Computed values

clean Si(001)-(2×1) surface, reaction GeH4(g) → GeH3* + H* (dissociative adsorption) at the two atoms of one dimer (bare Ge and bare Ge), lateral cell area of 2.36 nm² | transition-state theory on RPBE//r2SCAN+rVV10 (remark: r2SCAN+rVV10 missed its lab check on barriers) | log10 of the rate of crossing the barrier in s⁻¹ (from the gas at 1 Torr, per free site, 400 °C) -2.2 | log10 of the rate of crossing the barrier in s⁻¹ (from the gas at 1 Torr, per free site, 600 °C) -0.9 | log10 of the rate of crossing the barrier in s⁻¹ (from the gas at 1 Torr, per free site, 800 °C) -0.1 | log10 of the rate of crossing the barrier in s⁻¹ (from the gas at 1 Torr, per free site, 1000 °C) 0.5
amorphous SiO2 with 4.1 OH per nm², etch step (*O)2SiF2 + H2(g) → (*O)SiHF2 + *OH (H2 breaking the Si-O back bond; once the site has reacted with 1 HF), at the Si that starts bonded to F at 1.57, F at 1.58, O at 1.60 and O at 1.61 Å, whose 1.61 Å bond breaks, 1.45 nm² cell | transition-state theory on HSE06-D3(BJ)//r2SCAN+rVV10 with a CCSD(T) cluster correction (remark: r2SCAN+rVV10 missed its lab check on barriers; one patch of a glass that a learned potential made; one site of one small amorphous model; the surface is metastable, as it has a lower form) | log10 of the rate of crossing the barrier in s⁻¹ (from the gas at 1 Torr, per free site, 25 °C) -40.6 | log10 of the rate of crossing the barrier in s⁻¹ (from the gas at 1 Torr, per free site, 250 °C) -21.5 | log10 of the rate of crossing the barrier in s⁻¹ (from the gas at 1 Torr, per free site, 600 °C) -11.3
clean Si(001)-2×1, strained by −3.0% in its plane, reaction SiHCl3(g) → SiHCl2* + Cl* (dissociative adsorption; the two halves go to the two atoms of one dimer) at whichever two nearby dimer atoms give the lowest path (bare Si and bare Si), 2.22 nm² cell | transition-state theory on RPBE//r2SCAN+rVV10 (remark: r2SCAN+rVV10 missed its lab check on barriers) | log10 of the rate of crossing the barrier in s⁻¹ (from the gas at 1 Torr, per free site, 400 °C) -3.0 | log10 of the rate of crossing the barrier in s⁻¹ (from the gas at 1 Torr, per free site, 600 °C) -2.0 | log10 of the rate of crossing the barrier in s⁻¹ (from the gas at 1 Torr, per free site, 800 °C) -1.3 | log10 of the rate of crossing the barrier in s⁻¹ (from the gas at 1 Torr, per free site, 1000 °C) -0.9
(100) germanium with a 2×1 dimer reconstruction and every dimer atom singly Br-terminated, etch step (*Ge)2GeBr2 + HBr(g) → (*Ge)GeBr3 + *GeH (HBr breaking the Ge-Ge back bond; once the site has reacted with 1 Br2), 1.28 nm² slab model | transition-state theory on r2SCAN+rVV10 (remark: this method missed its lab check on barriers; includes the strain of a crowded layer; one ligand starts as a bridge to another atom; other bonds change too) | log10 of the rate of crossing the barrier in s⁻¹ (from the gas at 1 Torr, per free site, 25 °C) -29.4 | log10 of the rate of crossing the barrier in s⁻¹ (from the gas at 1 Torr, per free site, 250 °C) -15.7 | log10 of the rate of crossing the barrier in s⁻¹ (from the gas at 1 Torr, per free site, 600 °C) -8.3 | log10 of the rate constant of crossing the barrier in s⁻¹ (from the adsorbed state, 25 °C) -23.2 | log10 of the rate constant of crossing the barrier in s⁻¹ (from the adsorbed state, 250 °C) -8.4
clean Si(001)-(2×1) with a single substitutional Sn in the top layer, at the nearest equivalent site not directly bonded to the reaction site, reaction GeH4(g) → GeH3* + H* (dissociative adsorption) at the two atoms of one dimer (bare Si and bare Si), lateral cell area of 2.36 nm² | transition-state theory on RPBE//r2SCAN+rVV10 (remark: r2SCAN+rVV10 missed its lab check on barriers) | log10 of the rate of crossing the barrier in s⁻¹ (from the gas at 1 Torr, per free site, 400 °C) -0.4 | log10 of the rate of crossing the barrier in s⁻¹ (from the gas at 1 Torr, per free site, 600 °C) 0.4 | log10 of the rate of crossing the barrier in s⁻¹ (from the gas at 1 Torr, per free site, 800 °C) 0.9 | log10 of the rate of crossing the barrier in s⁻¹ (from the gas at 1 Torr, per free site, 1000 °C) 1.3
F/NH-terminated β-Si3N4(0001) (6.0 F/nm², 6.0 NH/nm²), etch step (*N)2(*NH)SiF + CHF3(g) → (*N)2SiF2···*NH(CHF2) (CHF3 adding across the Si-N back bond (to *NH)), 1.50 nm² slab model | transition-state theory on HSE06-D3(BJ)//r2SCAN+rVV10 (remark: r2SCAN+rVV10 missed its lab check on barriers) | log10 of the rate of crossing the barrier in s⁻¹ (from the gas at 1 Torr, per free site, 25 °C) -64.7 | log10 of the rate of crossing the barrier in s⁻¹ (from the gas at 1 Torr, per free site, 250 °C) -36.9 | log10 of the rate of crossing the barrier in s⁻¹ (from the gas at 1 Torr, per free site, 600 °C) -21.9 | log10 of the rate constant of crossing the barrier in s⁻¹ (from the adsorbed state, 25 °C) -56.8 | log10 of the rate constant of crossing the barrier in s⁻¹ (from the adsorbed state, 250 °C) -27.9